{"formula": "tetragonal La4CuZn", "sg": "P4/mmm, tetragonal", "xc": "PBEsol", "remark": "without LO-TO splitting", "highest phonon wavenumber at q = 0 (without LO–TO splitting) [cm^-1]": 129}
{"formula": "trigonal Ru3RhPt2", "sg": "P3m1, trigonal", "xc": "PBEsol", "remark": "without LO-TO splitting", "highest phonon wavenumber at q = 0 (without LO–TO splitting) [cm^-1]": 283}
{"formula": "tetragonal MgIrZn2", "sg": "I-4m2, tetragonal", "xc": "PBEsol", "remark": "without LO-TO splitting", "highest phonon wavenumber at q = 0 (without LO–TO splitting) [cm^-1]": 321}
{"formula": "tetragonal BaNbRhAs2", "sg": "I-4m2, tetragonal", "xc": "MACE-MPA-0 (machine-learned potential)", "remark": "without LO-TO splitting", "highest phonon wavenumber at q = 0 (without LO–TO splitting) [cm^-1]": 207}